Calculated properties

Crystal, Symmetry, Theory, Result
Tl3LaBr6, P21/c, r²SCAN+rVV10, shortest La–Br bond length 2.93 angstrom; shortest Tl–Br bond length 3.22 angstrom
CsRb2PaO4, "C2/m, monoclinic", r2SCAN, shortest Pa–O bond length 2.05 angstrom; shortest Rb–O bond length 2.75 angstrom; shortest Cs–O bond length 3.01 angstrom
CsTl5Br6, "C2/m, monoclinic", r²SCAN+rVV10, shortest Tl–Br bond length 3.23 angstrom; shortest Cs–Br bond length 3.47 angstrom
Li2PdPb2, "Fddd, orthorhombic", r2SCAN, shortest Pd–Pb bond length 2.72 angstrom; shortest Li–Pd bond length 2.80 angstrom
Ni5Al6, "Immm, orthorhombic", r2SCAN, shortest Ni–Al bond length 2.43 angstrom
Ir12In2Si7, P-6, r2SCAN, shortest Ir–Si bond length 2.28 angstrom; shortest Ir–In bond length 2.97 angstrom
RbYPuCl6, "P-31c, trigonal", r²SCAN+U, shortest Y–Cl bond length 2.65 angstrom; shortest Pu–Cl bond length 2.87 angstrom; shortest Rb–Cl bond length 3.31 angstrom
Ti2MnCoPt2Ga2, "P-4m2, tetragonal", r2SCAN, shortest Ti–Co bond length 2.63 angstrom; shortest Ti–Pt bond length 2.63 angstrom; shortest Co–Ga bond length 2.64 angstrom; shortest Pt–Ga bond length 2.64 angstrom; shortest Mn–Ga bond length 2.66 angstrom
Tl4UO2(CO3)3, "C2/c, monoclinic", r2SCAN, shortest C–O bond length 1.25 angstrom; shortest U–O bond length 1.82 angstrom; shortest Tl–O bond length 2.78 angstrom
TiV2W2, "P2_1/m, monoclinic", r2SCAN, shortest V–W bond length 2.62 angstrom; shortest Ti–W bond length 2.67 angstrom
FePdAs6, "C2/m, monoclinic", r2SCAN, shortest Fe–As bond length 2.32 angstrom; shortest Pd–As bond length 2.46 angstrom
LaMgAg2In2, P-3m1, r2SCAN, shortest Ag–In bond length 2.75 angstrom; shortest Mg–Ag bond length 3.02 angstrom; shortest La–In bond length 3.39 angstrom